Calculated properties

Task: estimate the r2SCAN on HSE06 geometries result for vanadium at a substitutional site in cubic diamond (carbon) (charge -1, spin 1, about Td symmetry, nucleus: C with 4 C at 1.54 Å, 3.56 Å from the atom with the most spin, mean of 6 alike) (remark: in a test radical the isotropic part was over 25% off the all-electron value).
Answer: carbon-13 contact hyperfine coupling 0.00 MHz and ¹³C anisotropic hyperfine parameter b (A∥ = a + 2b) 0.45 MHz

Q: What does PBEsol on HSE06 geometries give for Au_i in 4H-silicon carbide (4H polytype, charge 0, spin 1/2, about C1 symmetry, nucleus: C with 4 Si at 1.83 to 1.90 Å, 1.83 Å from the atom with the most spin) (remark: this charge is never the stable one)?
A: The carbon-13 contact hyperfine coupling is 29.6 MHz, the ¹³C anisotropic hyperfine parameter b (A∥ = a + 2b) is 3.75 MHz and the spin density integrated over the atom's Voronoi cell is 0.044 electrons.